Computed values

At the DFT (r2SCAN) level, Ba3Ag2Sn7 intermetallic (No. 65) shows a Fermi-level DOS projected onto Ba 5d orbitals (per eV per Ba atom) of 0.42, a Fermi-level DOS projected onto Ag 4d orbitals (per eV per Ag atom) of 0.068, a Fermi-level DOS projected onto Sn 5s orbitals (per eV per Sn atom) of 0.057 and a Fermi-level DOS projected onto Sn 5p orbitals (per eV per Sn atom) of 0.44.
According to DFT (r2SCAN), SrLaAu2 intermetallic (No. 123) has a mean net atomic charge of Sr from Bader analysis of 1.35 e, a mean net atomic charge of La from Bader analysis of 1.51 e and a mean net atomic charge of Au from Bader analysis of -1.43 e.
At the r2SCAN+rVV10 level, PdGeTe4 (No. 36) shows a mean net atomic charge of Pd from Bader analysis of -0.22 e, a mean net atomic charge of Ge from Bader analysis of 0.43 e and a mean net atomic charge of Te from Bader analysis of -0.05 e.
According to DFT (r2SCAN), Sc5Cu2Al4 intermetallic (No. 55) has a D(EF) of 0.58 per eV per atom.
According to DFT (r2SCAN), ZrPd6Si4 (zirconium palladium silicide) (No. 187) has a bare plasma frequency ωpl of 2.96 eV, a root-mean-square Fermi velocity of 3.18 ×10⁵ m/s, an electrical resistivity times electron MFP of 20.6 ×10⁻¹⁶ Ω m², a ħω_p,min of 2.64 eV, a maximum plasma frequency of 3.50 eV and a ρ0λ along the best axis of 13.0 ×10⁻¹⁶ Ω m².
According to DFT (r2SCAN), MnFe6Ge6 (manganese iron germanide) (No. 71) has an average atomic basin volume of manganese from Bader analysis of 12.4 Å³, an average atomic basin volume of iron from Bader analysis of 11.3 Å³ and an average atomic basin volume of germanium from Bader analysis of 16.1 Å³.
At the DFT (r2SCAN) level, CrP2 (chromium diphosphide) (No. 12) shows a ρλ along the worst axis of 63.3 ×10⁻¹⁶ Ω m².
According to DFT (r2SCAN), Y2Co2Zn intermetallic (No. 71) has a magnetization of 0.26 T and a spin polarization P at the Fermi energy of 16 %.